First-principles data

| crystal | space group | system | method | remark | result |
|---|---|---|---|---|---|
| Nb2CN | P4/mmm | - | DFT (PBE) | - | density of states within about 0.2 eV of the Fermi level 0.433 states/eV per atom; mean Fermi velocity 7.913 10⁵ m/s |
| ZnReS4 | P2/m | pressure: 9 GPa | DFT (PBE) | - | density of states within about 0.2 eV of the Fermi level 0.450 states/eV per atom |
| PbRuO3 | I4/mcm | - | revPBE | - | density of states within about 0.2 eV of the Fermi level 0.571 states/eV per atom; spin polarisation near the Fermi level -40.39 %; largest spin moment on one atom 0.967 μB |
| SnGe | Pmna | biaxially strained by +0.5% in the (001) plane | rSCAN | - | density of states within about 0.2 eV of the Fermi level 0.068 states/eV per atom; energy relative to the unstrained cell 0.406 meV/atom; mean in-plane stress, positive in tension 0.454 GPa |
| ZrHfGe2Si2 | C2 | ε_[001] = -0.75%, uniaxial | DFT (PBEsol) | - | density of states within about 0.2 eV of the Fermi level 0.310 states/eV per atom; energy relative to the unstrained cell 0.898 meV/atom; uniaxial stress, positive in tension -2.213 GPa |
| Mn3Zn2Al | P4/mmm | - | DFT (PBEsol) | - | density of states within about 0.2 eV of the Fermi level 0.735 states/eV per atom; spin polarisation near the Fermi level -49.88 %; largest spin moment on one atom 3.023 μB |
| BaCaVO4 | I4mm | biaxially strained by -1.5% in the (100) plane | DFT (PBE) | doubtful: the k-mesh, or the interpolation on it, may be too coarse | density of states within about 0.2 eV of the Fermi level 0.361 states/eV per atom |
| ScZnTlC2 | P-4m2 | - | DFT (PBEsol) | doubtful | density of states within about 0.2 eV of the Fermi level 0.240 states/eV per atom |
| Ta2NbC3 | Immm | - | DFT (PBEsol) | - | density of states within about 0.2 eV of the Fermi level 0.313 states/eV per atom |
| ZrVN2 | P4/mmm | - | DFT (PBEsol) | - | density of states within about 0.2 eV of the Fermi level 0.749 states/eV per atom; mean Fermi velocity 4.199 10⁵ m/s |
| W4Ag3 | Fmm2 | -4.5% uniaxial strain along [001] | r2SCAN meta-GGA | - | density of states within about 0.2 eV of the Fermi level 0.568 states/eV per atom; energy relative to the unstrained cell 24.10 meV/atom; uniaxial stress, positive in tension -10.22 GPa |
| Au3In2Ag | C2/m | pressure: 6 GPa | r2SCAN+rVV10 | - | density of states within about 0.2 eV of the Fermi level 0.259 states/eV per atom |
| TiNiSi4 | R-3m | ε_[11-20] = -1%, uniaxial | r2SCAN meta-GGA | - | density of states within about 0.2 eV of the Fermi level 0.312 states/eV per atom |
| Ag2I3 | R-3c | - | GFN1-xTB (tight binding) | - | density of states within about 0.2 eV of the Fermi level 1.035 states/eV per atom |
| hcp La | P63/mmc | biaxially strained by +2% in the (0001) plane | revPBE+SOC | doubtful | density of states within about 0.2 eV of the Fermi level 1.732 states/eV per atom |
| TaNbTe4 | P-6m2 | -1% biaxial strain in the (0001) plane | r2SCAN meta-GGA | - | density of states within about 0.2 eV of the Fermi level 0.920 states/eV per atom |
| LiMo3S6 | P-3m1 | - | GFN1-xTB (tight binding) | - | density of states within about 0.2 eV of the Fermi level 0.672 states/eV per atom |
| eta2-AlCu | C2/m | ε_[100] = +1.6%, uniaxial | DFT-LDA | - | density of states within about 0.2 eV of the Fermi level 0.203 states/eV per atom |
| CoPtPdRu | Pmmm | - | DFT (PBEsol) | - | density of states within about 0.2 eV of the Fermi level 1.527 states/eV per atom; mean Fermi velocity 2.971 10⁵ m/s; spin polarisation near the Fermi level -13.82 %; largest spin moment on one atom 1.818 μB |
| TiHf | Pmm2 | - | DFT (PBE) | - | density of states within about 0.2 eV of the Fermi level 0.887 states/eV per atom |
| TiCu3O4 | P2/m | pressure: 4.5 GPa | DFT (PBEsol) | - | density of states within about 0.2 eV of the Fermi level 0.266 states/eV per atom; spin polarisation near the Fermi level -56.98 %; largest spin moment on one atom 0.510 μB |
| MnPdNi2 | P4mm | - | r2SCAN meta-GGA | - | density of states within about 0.2 eV of the Fermi level 0.819 states/eV per atom; spin polarisation near the Fermi level -65.37 %; largest spin moment on one atom 3.934 μB |
| Hg2PBr | R-3m | - | PBEsol+D3(BJ) | - | density of states within about 0.2 eV of the Fermi level 0.323 states/eV per atom; mean Fermi velocity 6.252 10⁵ m/s |
| TlCu4Se3 | P4/mmm | ε_[001] = -3%, uniaxial | SCAN | - | density of states within about 0.2 eV of the Fermi level 0.366 states/eV per atom |